Simulation summary

- bare (110)-oriented molybdenum surface, surface Mo atom (bonded to 10 Mo, and to S of the adsorbate; 0.1 Å above the adsorbate-free surface's top heavy atom) beside reacted MeSO3H (split into CH3OS (on Mo), O (on Mo) and OH (on Mo)), adsorbed at a surface density of 0.89 × 10¹⁴ per cm²: r2SCAN on r2SCAN+rVV10 geometries (remark: other products may be lower) Bader charge of Mo (ground state) 0.16 e, Bader charge of Mo (with the core hole, counting its charge) -0.30 e
- gas-phase dissociative ionization e⁻ + Ta(NtBu)H → TaH + NtBu⁺ (rearranged) + 2 e⁻: r2SCAN-D4//ωB97X-D3(BJ) (remark: not checked against measurements; a ground state's spin is unsure; lacks the spin-orbit correction) thermochemical threshold energy at 0 K 12.09 eV
- C<sub>6</sub>H<sub>6</sub> adlayer on the Si-terminated Mo<sub>3</sub>Si(110) surface, 2.03 nm² of surface per periodic cell: r2SCAN+rVV10//rev-vdW-DF2 (remark: not checked against measurements) mean adsorption energy per adsorbate (negative if bound) (0.5 per nm²) -0.57 eV, mean adsorption energy per adsorbate (negative if bound) (1.0 per nm²) -0.59 eV, mean adsorption energy per adsorbate (negative if bound) (1.5 per nm²) -0.58 eV, mean adsorption energy per adsorbate (negative if bound) (2.0 per nm²) -0.58 eV, mean adsorption energy per adsorbate (negative if bound) (2.5 per nm²) -0.57 eV, mean adsorption energy per adsorbate (negative if bound) (3.0 per nm²) -0.58 eV
- isolated neutral V–Se atom pair, lowest-energy state found, separate α and β spatial orbitals: scalar-relativistic r2SCAN net number of unpaired spins (1.2 Å apart) 5, net number of unpaired spins (1.3 Å apart) 3, net number of unpaired spins (1.4 Å apart) 3, net number of unpaired spins (1.5 Å apart) 3, net number of unpaired spins (1.6 Å apart) 3, net number of unpaired spins (1.8 Å apart) 3
- product complex of the gas-phase protolysis Ru(C2H5)Cp(CO)2 + CH3OH → Ru(C2H5)(CH3O)(CO)2 + CpH, singlet state: ωB97M-V//ωB97X-D3(BJ) (remark: not checked against measurements) enthalpy at 298 K relative to the separated reactants 105.4 kJ/mol
- sinoite (disilicon dinitride oxide), C–C complex (C<sub>N</sub>–C<sub>N</sub>), charge +2, C1 symmetry, local vibrational mode: the 2nd highest of 2, mainly a stretch of Si-C, in a phonon gap: r²SCAN (remark: its lab check passed, but had no case like this; the structure may be metastable in r2SCAN; may lie within the host's longitudinal optical band) harmonic wavenumber 791 cm-1, harmonic wavenumber (³⁰Si in place of ²⁸Si at a Si 1.88 Å from the defect's C) 787 cm-1
- non-crystalline In–Ga–Zn oxide with [In]:[Ga]:[Zn] = 2:1:3, Zn atom (bonded to 4 O at 1.96 to 2.05 Å) (the higher in coupling of 2 such), quenched sample no. 2, free of defects: r²SCAN (remark: such values missed their lab check; a learned potential made the glass) quadrupole coupling C_Q of ⁶⁷Zn 13.0 MHz, field-gradient asymmetry η 0.60
- a-InGaZnO<sub>4</sub> obtained at a quenching rate of 3 K ps⁻¹, O atom (bonded to 3 In and 1 Ga; 3.07 Å from the defect) at an O vacancy holding one H (charge +1; as H on metal; the missing O was bonded to 3 In; nearest metals In at 1.9 Å, In at 2.2 Å, In at 2.3 Å, Ga at 2.9 Å and Ga at 3.5 Å): r²SCAN (remark: such values missed their lab check; a learned potential made the glass) quadrupole coupling C_Q of ¹⁷O 1.79 MHz, field-gradient asymmetry η 0.85
- non-crystalline In–Ga–Zn oxide with [In]:[Ga]:[Zn] = 3:1:2, In atom (bonded to 6 O; 3.97 Å from the defect) at an O vacancy holding one H (charge +1; as H on metal; the missing O was bonded to 1 In and 3 Zn; nearest metals Zn at 2.0 Å, In at 2.1 Å, Zn at 2.4 Å, Zn at 2.5 Å and Zn at 3.4 Å): r²SCAN (remark: such values missed their lab check, which had only other elements; a learned potential made the glass) quadrupole coupling C_Q of ¹¹⁵In -175 MHz, field-gradient asymmetry η 0.55
- isolated neutral Ca–Zr atom pair, collision treated classically, repulsive wall only, lowest state found, as a function of relative translational energy: scalar-relativistic r2SCAN (remark: not checked against measurements) momentum-transfer cross section (at 100 eV) 4.16 Å², momentum-transfer cross section (at 300 eV) 2.51 Å², momentum-transfer cross section (at 1000 eV) 1.29 Å², momentum-transfer cross section (at 3000 eV) 0.620 Å²
- (0001)-oriented β-Si<sub>3</sub>N<sub>4</sub> covered by NH<sub>2</sub> and NH species at respective areal densities of 6.0 and 6.0 per nm², etch step (*N)2(*NH)Si(OH) + HF(g) + H2O(g) → (*N)2(*NH)SiF + H2O(g) + H2O(g) (HF replacing OH, with H2O as the proton's relay), computational cell spanning 1.50 nm² in the surface plane: HSE06-D3(BJ)//r2SCAN+rVV10 with a CCSD(T) cluster correction (remark: r2SCAN+rVV10 missed its lab check on barriers; a higher saddle may lie on the way) activation barrier (from the adsorbed state) 1.84 eV, transition-state energy (relative to the separated reactants) 0.69 eV, reverse barrier (from the adsorbed products) 1.85 eV
- the gas-phase protolysis Ir(MeCp)(cod) + HCl → Ir(cod)Cl + MeCpH, MeCpH: 1-methylcyclopentadiene, cod: 1,5-cyclooctadiene: ωB97M-V//ωB97X-D3(BJ) (remark: this method missed its lab check on activation energies; the saddle lies below the separated products) activation enthalpy at 298 K (from separated reactants, singlet path) 100.1 kJ/mol